Simulation summary

| Compound | Case | Theory | Remark | Result |
|---|---|---|---|---|
| normal Ge–Ge bond carrying an added N atom close to the Ge(001)/GeO₂ interface | Ge side of interface 1, d = 1.1 Å | DFT-HSE06 | one site in one model; the defect moves or rebonds away from this site; includes a wider rearrangement of the stack; not checked against measurements | passivation reaction energy (negative if exothermic) exchanging atoms with N2 molecules (Fermi level at mid-gap of Ge) 1.48 eV; passivation reaction energy (negative if exothermic) from NH3, releasing 3/2 H2 (Fermi level at mid-gap of Ge) 2.59 eV |
| nitrogen-decorated oxygen vacancy close to the a-Al₂O₃/bixbyite-In₂O₃(001) interface | 2.4 Å inside the bixbyite In₂O₃ layer, measured from interface 1 | DFT-r2SCAN | one site in one model; the defect moves or rebonds away from this site; includes a wider rearrangement of the stack; an unsure charge correction; not checked against measurements | passivation reaction energy (negative if exothermic) exchanging atoms with N2 molecules (Fermi level at mid-gap of bixbyite In2O3) 2.66 eV; passivation reaction energy (negative if exothermic) from NH3, releasing 3/2 H2 (Fermi level at mid-gap of bixbyite In2O3) 3.65 eV |
| an O vacancy with added N near the interface of amorphous HfO2 on amorphous In2O3 | 0.0 Å into the amorphous HfO2 from interface 1 | HISS | one site in one model; a lower state of another sort isn't counted; a lower structure may be missing; the defect moves or rebonds away from this site; includes a wider rearrangement of the stack; its depth differs with its charge; not checked against measurements | passivation reaction energy (negative if exothermic) exchanging atoms with N2 molecules (Fermi level at mid-gap of amorphous In2O3) 0.82 eV; passivation reaction energy (negative if exothermic) from NH3, releasing 3/2 H2 (Fermi level at mid-gap of amorphous In2O3) 2.04 eV |
| an O vacancy with added N near the interface of amorphous HfO2 on amorphous Al2O3 | 0.1 Å into the amorphous Al2O3 from interface 1 | DFT-r2SCAN | one site in one model; the defect moves or rebonds away from this site; a lower structure may be missing; includes a wider rearrangement of the stack; not checked against measurements | passivation reaction energy (negative if exothermic) exchanging atoms with N2 molecules (Fermi level at mid-gap of amorphous HfO2) 1.04 eV; passivation reaction energy (negative if exothermic) from NH3, releasing 3/2 H2 (Fermi level at mid-gap of amorphous HfO2) 2.03 eV |
| an O vacancy with added N near the interface of SiO2 on the polar faces of GaN | 0.7 Å into the amorphous SiO2 from interface 1, the Ga face, (0001), of GaN against SiO2 | DFT-HSE06 | one site in one model; not checked against measurements | passivation reaction energy (negative if exothermic) exchanging atoms with N2 molecules (Fermi level at mid-gap of GaN) 0.12 eV; passivation reaction energy (negative if exothermic) from NH3, releasing 3/2 H2 (Fermi level at mid-gap of GaN) 1.23 eV |